| formula | system | method | remark | core-level Ru 3d5/2 binding-energy shift (relative to the substrate's own line) [eV] |
|---|---|---|---|---|
| clean (110) surface of RuAl | surface Ru atom (bonded to H, 6 Al and 4 Ru, and to C of the adsorbate; level with the adsorbate-free surface's top heavy atom; one of 4 alike) beside intact adsorbed Ta(NMe2)5, adsorption density 1.00 nm⁻² | RPBE ΔSCF on r2SCAN+rVV10 geometries | its lab check passed, but had no case like this; at best metastable, as a reacted form is lower | -0.05 |